Formula; Method; Result
Sn point defect in the Al38Ga10N48 host; our DFT code (r²SCAN, Freysoldt); "(+/−) CTL depth 0.394 eV; U (correlation energy) -0.0908 eV; photoionization energy 1.60 eV"
Se in strained Al48N48 (ε = +1%); VASP (PBEsol, Makov-Payne); "(+/−) CTL depth -0.184 eV; U (correlation energy) 0.485 eV; photoionization energy 0.519 eV"
Se in strained Al42Ga6N48 (ε = −1%); HSE (32% exact exchange) with Kumagai-Oba charge correction; "(+/−) CTL depth 0.424 eV; U (correlation energy) 0.251 eV; photoionization energy 1.51 eV"
Sn in strained Al32Ga14B2N48 (ε = +1%); VASP (PBEsol, Makov-Payne); "(+/−) CTL depth -0.229 eV; U (correlation energy) 0.564 eV"
C in strained Al36Ga12N48 (ε = −2%); our DFT code (r²SCAN, Freysoldt); "(+/−) CTL depth 0.952 eV; U (correlation energy) -0.298 eV"
Sn point defect in the Al24Ga24N48 host; VASP (PBEsol, Makov-Payne); "(+/−) CTL depth -0.288 eV; U (correlation energy) 0.662 eV"
C in Al16Ga32N48 at +0.1% strain; VASP (PBEsol, Makov-Payne); "(+/−) CTL depth -0.457 eV; U (correlation energy) 0.991 eV; photoionization energy 0.556 eV"
O point defect in the Al25Ga23N48 host; VASP (PBEsol, Makov-Payne); "(+/−) CTL depth -0.295 eV; U (correlation energy) 0.677 eV"
C in strained Al14Ga31In3N48 (ε = −0.8%); our DFT code (r²SCAN, Freysoldt); "(+/−) CTL depth -0.109 eV; U (correlation energy) 0.325 eV; photoionization energy 0.995 eV"
Se in strained Al39Ga9N48 (ε = +0.5%); our DFT code (r²SCAN, Freysoldt); "(+/−) CTL depth -0.293 eV; U (correlation energy) 0.691 eV; photoionization energy 0.529 eV"
C point defect in the Al35Ga9B4N48 host; VASP (PBEsol, Makov-Payne); "(+/−) CTL depth 0.602 eV; U (correlation energy) 0.134 eV"
Si in strained Al46Ga2N48 (ε = +1.5%); our DFT code (r²SCAN, Freysoldt); "(+/−) CTL depth -0.168 eV; U (correlation energy) 0.450 eV; photoionization energy 1.27 eV"
O point defect in the Al44Ga4N48 host; VASP (PBEsol, Makov-Payne); "(+/−) CTL depth -0.151 eV; photoionization energy 1.47 eV"
Se point defect in the Al32Ga11In5N48 host; VASP (PBEsol, Makov-Payne); "(+/−) CTL depth -0.449 eV; photoionization energy 0.296 eV"
Si in strained Al35Ga10B3N48 (ε = +1%); VASP (PBEsol, Makov-Payne); "(+/−) CTL depth 0.0500 eV; photoionization energy 1.82 eV"
C in strained Al18Ga30N48 (ε = +2%); VASP (PBEsol, Makov-Payne); "(+/−) CTL depth -0.205 eV; U (correlation energy) 0.591 eV"